First-principles data

Formula	Space group	System	Theory	Remark	Result
marcasite FeS2	Pnnm	electrons	HSE06 + spin-orbit coupling	-	max. power factor/τ (T = 600 K) 23 ×10¹⁰ W/(m K² s); max. power factor/τ (T = 900 K) 52 ×10¹⁰ W/(m K² s)
CuAlSeS	I212121	-	r²SCAN	signs depend on the cell's orientation	linear electrooptic coefficient r41 (electronic only) -0.23 pm/V; linear electrooptic coefficient r52 (electronic only) -0.23 pm/V; linear electrooptic coefficient r63 (electronic only) -0.23 pm/V
tetragonal BaGaAlTe4	P4/nbm	tellurium-site vacancy	HSE06	further charges may be stable	transition level ε(2+/1+) measured from the VBM 0.73 eV; transition level ε(2+/1+) measured down from the CBM 0.94 eV; transition level ε(1+/0) measured from the VBM 0.82 eV; transition level ε(1+/0) measured down from the CBM 0.84 eV
tetragonal Ti5Fe4Au	P4/mmm	-	r²SCAN	-	Vzz(Au) -13.9 ×10²¹ V/m²; EFG asymmetry parameter η at the Au site 0.00; magnitude of the Au quadrupole coupling constant 184 MHz; highest-frequency Au NQR line 92.0 MHz
rhombohedral Fr4OsO6	R-3c	189Os Mössbauer spectrum	r²SCAN	-	quadrupole coupling eQV_zz at the Os site -1.56 mm/s; Vzz(Os) -2.19 ×10²¹ V/m²; EFG asymmetry parameter η at the Os site 0.00
orthorhombic RbTlAu2S2	Amm2	-	r2SCAN+rVV10	-	Vzz(Au) -53.4 ×10²¹ V/m²; EFG asymmetry parameter η at the Au site 0.08; magnitude of the Au quadrupole coupling constant 707 MHz; highest-frequency Au NQR line 354 MHz
hexagonal Ti6MnBi2	P-62m	-	r2SCAN + spin-orbit coupling	-	MAE density 0.0004 MJ/m³; anisotropy energy E_ani 0.0005 meV per magnetic atom
tetragonal ZnIn4	I4/mmm	-	r²SCAN	-	distance to the convex hull 71 meV per atom